First-principles data

Task: estimate the PET-OMat-S (machine-learned potential) result for the monoclinic Fe2Co4Ni(100) surface [No. 12] (5.0 Å film).
Answer: surface energy σ 2.56 J/m²